First-principles data

With r2SCAN + Landauer transport, we obtain for H at a (11-24)[1-100] STGB in hcp Ru (interstitial solute, areal density 3.1 nm⁻²) (remark: this method missed its lab check on pure metals' clean boundaries; may not be converged) a specific resistance added to the clean boundary's of -0.034 fΩ m², a specific resistance of 0.709 fΩ m², a mean electron reflection probability of 55.5 % and a Landauer conductance per area of 0.7835 ×10¹⁵ S/m². Calculations on Cl substituting for Al at the Σ11 (113)[1-10] symmetric tilt grain boundary in L12 Al3Sc (boundary loaded with 1.81 solute atoms per nm²) with LAK + Landauer transport (remark: the same calculation in r2SCAN missed its lab check on pure metals' clean boundaries; may not be converged) yield a specific resistance added to the clean boundary's of -0.15 fΩ m², a specific resistance of 1.62 fΩ m², a mean electron reflection probability of 48.1 % and a Landauer conductance per area of 0.2963 ×10¹⁵ S/m². With r2SCAN + Landauer transport, we obtain for Ag occupying Ni sites at a symmetric tilt boundary in CsCl-type NiAl (Σ = 5, boundary plane (310), tilt axis [001]) (boundary loaded with 1.29 solute atoms per nm²) (remark: this method missed its lab check on pure metals' clean boundaries; may not be converged) a specific resistance added to the clean boundary's of 0.042 fΩ m², a specific resistance of 0.616 fΩ m², a mean electron reflection probability of 38.2 % and a Landauer conductance per area of 0.6190 ×10¹⁵ S/m². Calculations on S solute at the Rh Σ5(210)[001] STGB (fcc) (interstitial solute, areal density 1.24 nm⁻²) with r2SCAN + Landauer transport (remark: this method missed its lab check on pure metals' clean boundaries; may not be converged) yield a specific resistance added to the clean boundary's of 0.040 fΩ m², a specific resistance of 0.349 fΩ m², a mean electron reflection probability of 45.1 % and a Landauer conductance per area of 1.293 ×10¹⁵ S/m². Calculations on the θ-CuAl₂ (101)[010] symmetric tilt grain boundary with Co replacing Al (boundary loaded with 1.08 solute atoms per nm²) with PBEsol + Landauer transport (remark: the same calculation in r2SCAN missed its lab check on pure metals' clean boundaries; a lower structure of the clean boundary exists; what a magnetic solute adds depends strongly on the functional; the functionals differ on the solute's moment; may not be converged; its magnetic state is unsure) yield a specific resistance added to the clean boundary's of 0.047 fΩ m², a specific resistance of 0.685 fΩ m², a mean electron reflection probability of 40.9 % and a Landauer conductance per area of 0.5975 ×10¹⁵ S/m². Calculations on bcc Mo Σ23 asymmetric GB (40.5°, (5 -14 3)/(-5 -13 6)) with an interstitial C atom (site ranked 43 of 82 by stability with a machine-learned interatomic potential (1 = most stable), 0.66 solute atoms/nm²) with LAK + Landauer transport (remark: the same calculation in r2SCAN missed its lab check on pure metals' clean boundaries) yield a specific resistance added to the clean boundary's of 0.023 fΩ m², a specific resistance of 0.998 fΩ m², a mean electron reflection probability (incident from the (5 -14 3) grain) of 54.3 %, a mean electron reflection probability (incident from the (-5 -13 6) grain) of 53.5 % and a Landauer conductance per area of 0.5401 ×10¹⁵ S/m². Calculations on H at the Σ5 (210)[001] symmetric tilt grain boundary in fcc Cu (interstitial, 3.5 solute atoms per nm²) with r2SCAN + Landauer transport (remark: this method missed its lab check on pure metals' clean boundaries) yield a specific resistance added to the clean boundary's of 0.082 fΩ m², a specific resistance of 0.224 fΩ m², a mean electron reflection probability of 20.6 % and a Landauer conductance per area of 0.9188 ×10¹⁵ S/m². With LAK + Landauer transport, we obtain for the Σ3 (111) symmetric tilt grain boundary about the [1-10] axis in CsCl-type RuAl, with Ru substituting for Al (boundary loaded with 3.24 solute atoms per nm²) (remark: the same calculation in r2SCAN missed its lab check on pure metals' clean boundaries; may not be converged) a specific resistance added to the clean boundary's of -0.27 fΩ m², a specific resistance of 1.26 fΩ m², a mean electron reflection probability of 63.6 % and a Landauer conductance per area of 0.5059 ×10¹⁵ S/m². With PBEsol + Landauer transport, we obtain for Mo-site Ni in the (112)[1-10] symmetric tilt GB of MoSi₂ (C11b) (boundary loaded with 2.44 solute atoms per nm²) (remark: the same calculation in r2SCAN missed its lab check on pure metals' clean boundaries; may not be converged; sensitive to the cell, as the crystal has few channels) a specific resistance added to the clean boundary's of 14.4 fΩ m², a specific resistance of 28.1 fΩ m², a mean electron reflection probability of 80.3 % and a Landauer conductance per area of 0.02852 ×10¹⁵ S/m². With LAK + Landauer transport, we obtain for Ni substituting for Si at the asymmetric 104° grain boundary (2 -3 5)/(-1 0 -1) in MnP-type NiSi (lowest-energy of the configurations sampled, 1.58 antisite atoms nm⁻²) (remark: the same calculation in r2SCAN missed its lab check on pure metals' clean boundaries; includes any change in the boundary's own structure; may depend on the cell's size; may not be converged) a specific resistance added to the clean boundary's of -0.011 fΩ m². Calculations on Ru_Si substitution at the Σ11 (113)[1-10] STGB in CaF2-type CoSi₂ (boundary loaded with 2.13 solute atoms per nm²) with r2SCAN + Landauer transport (remark: this method missed its lab check on pure metals' clean boundaries; may not be converged) yield a specific resistance added to the clean boundary's of -0.030 fΩ m², a specific resistance of 1.96 fΩ m², a mean electron reflection probability of 61.1 % and a Landauer conductance per area of 0.3118 ×10¹⁵ S/m². With LAK + Landauer transport, we obtain for Zn at the Σ11 [1-10] symmetric tilt grain boundary with (113) boundary plane in fcc Ir (sitting substitutionally on Ir positions, solute excess counted as 1.17 solute atoms per nm²) (remark: the same calculation in r2SCAN missed its lab check on pure metals' clean boundaries; may not be converged) a specific resistance added to the clean boundary's of 0.076 fΩ m², a specific resistance of 0.375 fΩ m², a mean electron reflection probability of 42.9 % and a Landauer conductance per area of 1.145 ×10¹⁵ S/m².